rev-vdW-DF2 gives orthorhombic GeSe$_2$ (germanium diselenide) (space group C222, no. 21) (at the lattice parameters of SiSe$_2$) an electronic density of states near the Fermi level (within about 0.2 eV) of 0.221 states/eV per atom and an avg. Fermi velocity v$_F$ of 2.799 10⁵ m/s. WC predicts that orthorhombic CoB (cobalt monoboride) (space group Pnma, no. 62) has an electronic density of states near the Fermi level (within about 0.2 eV) of 0.209 states/eV per atom. DFT-LDA predicts that rhombohedral TiInSeS (space group R3m, no. 160) has an electronic density of states near the Fermi level (within about 0.2 eV) of 0.534 states/eV per atom and an avg. Fermi velocity v$_F$ of 3.963 10⁵ m/s. r²SCAN gives rhombohedral MoPd$_4$ (space group R$\bar{3}$m, no. 166) ((0001) in-plane biaxial strain of +1.5%) an electronic density of states near the Fermi level (within about 0.2 eV) of 1.259 states/eV per atom, a strain energy per atom of 8.213 meV/atom and an average in-plane normal stress (+ tensile, − compressive) of 5.562 GPa. DFT-LDA gives Sr2TiRuO6 (space group I4/m) an electronic density of states near the Fermi level (within about 0.2 eV) of 0.486 states/eV per atom, a spin polarization P close to the Fermi level of -9.67 % and a maximum site-projected spin moment of 0.798 Bohr magnetons. DFT-LDA gives monoclinic NbW$_2$S$_4$Te$_2$ (space group Cm, no. 8) an electronic density of states near the Fermi level (within about 0.2 eV) of 0.447 states/eV per atom. HSE gives orthorhombic Sr$_2$Ga$_3$Ge (space group Pmm2, no. 25) an electronic density of states near the Fermi level (within about 0.2 eV) of 0.233 states/eV per atom. DFT-LDA predicts that orthorhombic WIr$_5$ (space group Cmmm, no. 65) has an electronic density of states near the Fermi level (within about 0.2 eV) of 0.659 states/eV per atom. DFT-LDA predicts that 211 MAX phase Ta$_2$AlC has an electronic density of states near the Fermi level (within about 0.2 eV) of 0.335 states/eV per atom. HSE predicts that tetragonal Hf$_2$AgIn (space group P4/mmm, no. 123) has an electronic density of states near the Fermi level (within about 0.2 eV) of 0.655 states/eV per atom, an avg. Fermi velocity v$_F$ of 4.359 10⁵ m/s, a G$_{VRH}$ of 43.24 GPa, a Hill Young's modulus E$_H$ of 114.5 GPa, a C$_{11}$ of 145.8 GPa and a C$_{12}$ of 89.53 GPa. DFT-LDA predicts that TaVGe2Si2 (space group Amm2) has an electronic density of states near the Fermi level (within about 0.2 eV) of 0.355 states/eV per atom. SCAN predicts that cubic ordered CoGa$_{0.5}$Al$_{0.5}$ (space group Fm$\bar{3}$m, no. 225) has an electronic density of states near the Fermi level (within about 0.2 eV) of 0.475 states/eV per atom and an avg. Fermi velocity v$_F$ of 2.809 10⁵ m/s. DFT-LDA predicts that trigonal TaZrC (space group P3m1, no. 156) (at the lattice parameters of HfZrC) has an electronic density of states near the Fermi level (within about 0.2 eV) of 1.137 states/eV per atom and an avg. Fermi velocity v$_F$ of 2.398 10⁵ m/s. HSE gives tetragonal Ir$_3$Ga$_2$Al (space group P4/mmm, no. 123) ((001) in-plane biaxial strain of +0.75%) (remark: doubtful: the average over energy may be far from the value at the Fermi level itself, and can even change the other way) an electronic density of states near the Fermi level (within about 0.2 eV) of 0.209 states/eV per atom. HSEsol gives hexagonal Hf$_4$InSnN$_2$ (space group P$\bar{6}$m2, no. 187) an electronic density of states near the Fermi level (within about 0.2 eV) of 0.320 states/eV per atom. N12 predicts that tetragonal InAl$_5$ (space group P4/mmm, no. 123) has an electronic density of states near the Fermi level (within about 0.2 eV) of 0.440 states/eV per atom, a direction-averaged Drude plasma frequency of 11.26 eV, an intraband plasma frequency ω$_p$ (E ∥ ab) of 11.47 eV, a c-axis Drude plasma frequency of 10.84 eV, a direction-averaged ρλ of 5.661 10⁻¹⁶ Ω m² and a ρ$_{0λ}$ within the basal plane of 5.464 10⁻¹⁶ Ω m². HISS gives rhombohedral Hf$_2$GaC (space group R$\bar{3}$m, no. 166) (+0.75% [11$\bar{2}$0] uniaxial strain) an electronic density of states near the Fermi level (within about 0.2 eV) of 0.219 states/eV per atom, an avg. Fermi velocity v$_F$ of 6.892 10⁵ m/s, a strain energy per atom of 0.800 meV/atom and a longitudinal stress in uniaxial tension (+) or compression (−) of 2.064 GPa. r²SCAN gives RhCuAl6 (space group Cmmm) an electronic density of states near the Fermi level (within about 0.2 eV) of 0.367 states/eV per atom. HSE predicts that tetragonal TiMo$_4$Al$_3$ (space group I4/mmm, no. 139) (at the lattice parameters of TiCu$_4$Al$_3$) (remark: doubtful: it relaxed to a cell whose proportions differ from the given one's by over 8%) has an electronic density of states near the Fermi level (within about 0.2 eV) of 0.854 states/eV per atom. r²SCAN gives BaSr (space group Cmmm) an electronic density of states near the Fermi level (within about 0.2 eV) of 1.142 states/eV per atom, an avg. Fermi velocity v$_F$ of 3.179 10⁵ m/s, a direction-averaged Drude plasma frequency of 2.522 eV and a direction-averaged ρλ of 30.85 10⁻¹⁶ Ω m². GGA-PBEsol gives orthorhombic MgLu$_3$O (space group Pmmm, no. 47) (at the lattice parameters of MgSc$_3$O) an electronic density of states near the Fermi level (within about 0.2 eV) of 0.654 states/eV per atom, a direction-averaged Drude plasma frequency of 4.187 eV and a direction-averaged ρλ of 12.62 10⁻¹⁶ Ω m². GGA-PBEsol predicts that rhombohedral Rh$_2$Cu$_3$ (space group R$\bar{3}$m, no. 166) ((0001) in-plane biaxial strain of +1%) has an electronic density of states near the Fermi level (within about 0.2 eV) of 0.879 states/eV per atom, a strain energy per atom of 3.262 meV/atom and an average in-plane normal stress (+ tensile, − compressive) of 3.904 GPa. PBEsol+SOC gives rhombohedral KRhF$_6$ (space group R$\bar{3}$, no. 148) an electronic density of states near the Fermi level (within about 0.2 eV) of 0.825 states/eV per atom, a maximum site-projected spin moment of 1.155 Bohr magnetons and a magnitude of the largest atomic orbital magnetic moment of 0.306 Bohr magnetons. TM predicts that orthorhombic TiAu$_4$Al (space group Cmmm, no. 65) has an electronic density of states near the Fermi level (within about 0.2 eV) of 0.283 states/eV per atom.